First-principles data

rhombohedral AgSbTe₂, neutral antisite tellurium on the silver sublattice (TeAg), 28-atom supercell, elemental reference states; DFT (LDA) (remark: doubtful: it includes the strain energy of another functional's geometry); energy of formation: 0.23 eV
triclinic BiSb₅Te₉ in P1, neutral antisite antimony on the tellurium sublattice (SbTe) (site 9 of 9), 30-atom supercell, elemental reference states; MACE-MPA-0+D3(BJ) (machine-learned potential); energy of formation: 0.68 eV
trigonal Ga₂NP in P3m1, neutral oxygen at an interstitial site (Oᵢ), referenced to the elemental phases, 36 atoms per supercell, biaxial ε∥ = -4.5% in (0001); MACE-MPA-0 (machine-learned potential) (remark: doubtful); energy of formation: -2.05 eV
tetragonal gamma-LiAlO₂, neutral aluminum vacancy (VAl), 32-atom supercell, elemental reference states; MACE-MPA-0 (machine-learned potential); energy of formation: 12.96 eV
monoclinic Ga₂Al₃Sb₅ (gallium aluminum antimonide) in Cm, neutral aluminum vacancy (VAl) (site 1 of 3), 30-atom supercell, elemental reference states; PET-OMAD-S+D3(BJ) (machine-learned potential); energy of formation: 2.20 eV
rhombohedral GaIn₆P₇ (gallium indium phosphide) in R3m, neutral phosphorus vacancy (VP) (site 1 of 7), 42-atom supercell, elemental reference states; DFT-PBEsol (remark: doubtful); energy of formation: 2.32 eV
wurtzite AlN, neutral nitrogen self-interstitial (Nᵢ), N-rich limit, 36-atom supercell; DFT (LDA) (remark: doubtful: it includes the strain energy of another functional's geometry); energy of formation: 3.92 eV
tetragonal TaSiAs in P4/nmm, neutral oxygen at an interstitial site (Oᵢ), 24-atom supercell, elemental reference states; DFT (LDA) (remark: doubtful: it includes the strain energy of another functional's geometry); energy of formation: -0.87 eV
YSc2In2N5 in C2/m, neutral N vacancy (next to 3 In, 1 Sc and 2 Y), 30-atom cell, from the pure elements; DFT-PBEsol; energy of formation: 2.64 eV
FeNi6Sb in P4/mmm, neutral Fe vacancy, 32-atom cell, from the pure elements; MS2 (remark: doubtful: it includes the strain energy of another functional's geometry); energy of formation: 1.78 eV
ThCr2Si2-type KNi₂Se₂ in I4/mmm, neutral potassium vacancy (VK), 25-atom supercell, elemental reference states; DFT-PBE; energy of formation: 1.53 eV
trigonal AgCuAl intermetallic in P3m1, neutral antisite silver on the copper sublattice (AgCu), 27-atom supercell, elemental reference states; PET-OMat-S (machine-learned potential); energy of formation: 0.09 eV
orthorhombic GaAl₁₁ intermetallic in Amm2, neutral aluminum vacancy (VAl) (site 7 of 8), Ga-rich limit, 36-atom supercell; DFT (LDA) (remark: doubtful: it includes the strain energy of another functional's geometry); energy of formation: 0.68 eV
monoclinic SnGeSi₄ in P2₁, neutral antisite germanium on the silicon sublattice (GeSi) (next to 2 Ge and 2 Sn), 24-atom supercell, elemental reference states; SevenNet-0 (machine-learned potential); energy of formation: -0.09 eV
trigonal WVS₃Se in P3m1, neutral vanadium vacancy (Vac(V)), 24-atom supercell, elemental reference states; SevenNet-l3i5 (machine-learned potential) (remark: doubtful: it includes the strain energy of another functional's geometry); energy of formation: 4.66 eV
tetragonal LaIrIn₅ intermetallic in P4/mmm, neutral antisite iridium on the indium sublattice (IrIn) (12-fold site), 28-atom supercell, elemental reference states; DFT-r2SCAN (remark: doubtful: it includes the strain energy of another functional's geometry); energy of formation: 1.15 eV